Calculated properties

We ran r2SCAN on Ga3Sn2 (R-3m, no. 166) and found that its Ga 4s electron count per atom (filled states) is 1.2, its Ga 4s-band center vs. EF (occupied states) is -5.95 eV, its Ga 4p electron count per atom (filled states) is 1.9, its Ga 4p-band center vs. EF (occupied states) is -3.82 eV, its Sn 5s electron count per atom (filled states) is 1.5 and its Sn 5s-band center vs. EF (occupied states) is -6.81 eV. We ran r2SCAN+rVV10 on SrZn2Sb2 (Pnma, no. 62) and found that its formation energy per atom is -0.57 eV/atom. When Rb2AgI3 (Pnma, no. 62) is calculated with r2SCAN+rVV10, the me* is 0.34 mₑ. When Cs2LiIrH6 (P-3m1, no. 164) is calculated with r2SCAN shifted to the HSE06 gap + spin-orbit coupling, the long-wavelength refractive index is 1.80, the high-frequency dielectric constant is 3.23, the refractive index at 589 nm is 1.84, the long-wavelength birefringence is 0.007, the birefringence at 589 nm is 0.009 and the constringence is 29. When Ta6PdAu (Pm-3, no. 200) is calculated with r2SCAN, the C_abs/V of a small sphere in water (400–700 nm) is 11 μm²/μm³ and the C_abs/V of a small sphere in water (700–1350 nm) is 3.4 μm²/μm³. We ran r2SCAN on lanthanum zirconium oxide (Cmc21, no. 36) and found that its mean Bader charge on lanthanum atoms is 2.18 e, its mean Bader charge on zirconium atoms is 2.64 e and its mean Bader charge on oxygen atoms is -1.38 e. We ran r2SCAN on CeRu2B2 (Fddd) and found that its reflectivity for light of wavelength 450 nm is 51 %, its reflectivity for light of wavelength 550 nm is 51 %, its reflectivity for light of wavelength 633 nm is 53 % and its reflectivity for light of wavelength 650 nm is 53 %. We ran r2SCAN+rVV10 shifted to the HSE06 gap on BaSmAgS3 (Cmcm, no. 63) (remark: 4f levels left out) and found that its theoretical absorption onset energy minus bandgap is 0.45 eV, its photon energy at which the direct absorption coefficient reaches 10 μm⁻¹ is 3.90 eV, its direct absorption coefficient at 589 nm is 0.00 per μm and its theoretical maximum power conversion efficiency of a 0.5 μm thick solar cell from direct absorption is 4.9 %.